Computed values

## Si8CGe7 in Cm, #8, V_Si⁰ (site 5 of 6), 32-atom cell
DFT-r2SCAN results
largest displacement magnitude among host-lattice atoms: 0.380 Å

## Ti2ZnN MAX phase, Hf_Ti, 1 in 16
DFT-r2SCAN results
DOS within ~0.4 eV of EF: 0.483 states/eV per atom

## Li2ReBr6 in P-31m, #162, two-dimensional crystal, 2 layers
r2SCAN+rVV10 results
remark: not the ground state
CBM depth below vacuum: 5.0 eV

## Sr2NiPt5Ga8 in I4/mmm, #139, close pair
DFT-HSE06 results
remark: doubtful
DOS within ~0.4 eV of EF: 0.333 states/eV per atom

## MgY2 in Cmcm, (001) surface, 10.8 Å film
DFT-PBEsol results
work function Φ: 3.5 eV

## KVS2O8 in R-3, neutral O interstitial, 36-atom cell, from the pure elements
DFT-PBEsol results
formation energy E_f: -0.9 eV

## Ca2Cu3O5 in Cmmm, #65, Y_Ca, 1 in 8
PET-OMat-S (machine-learned potential) results
substitution energy E_sub: -1.9 eV

## Ga2AlBAs4 in Cm, #8, Cu_i⁰, 48-atom cell, from the pure elements
r2SCAN-L results
remark: doubtful: it includes the strain energy of another functional's geometry
formation energy E_f: 1.9 eV

## Sc5Ga2Te in Fmmm, #69, V_Te⁰, 32-atom cell, from the pure elements
DFT-HSE06 results
remark: doubtful: it includes the strain energy of another functional's geometry
formation energy E_f: 3.8 eV

## MnNi2Ga3 in P4/mmm, #123
DFT-HSE06 results
net magnetic moment μ: 0.6 μ_B/atom

## Cs2PdH2 in Pnnm, #58
DFT (LDA) results
hole effective mass (harmonic mean over directions): 1.599 m₀

## L12 Fe3Ga in Pm-3m, In substituting for Ga, 1 in 8
DFT-r2SCAN results
substitution energy E_sub: 1.3 eV

## CaLa2ZrO6 in R-3, #148, (10-10) surface, 6.9 Å film
HISS+SOC results
calculated band gap: 4.9 eV

## In4SiCS2 in I-42m
PBE0+SOC results
calculated band gap: 1.9 eV

## Ca2PdAu, (110) film, about 10 Å thick, with Mg for the outermost Ca
DFT-HSE06 results
remark: doubtful
DOS within ~0.2 eV of EF: 0.347 states/eV per atom

## Hf2Ti2Al3 in Cmmm, #65, Al_Ti⁰, 28-atom cell
DFT-PBEsol results
DOS within ~0.4 eV of EF: 0.632 states/eV per atom